Calculated properties

* trigonal TiZrTaS6 (P3m1): r2SCAN+D3(BJ) volume 20.3 Å³/atom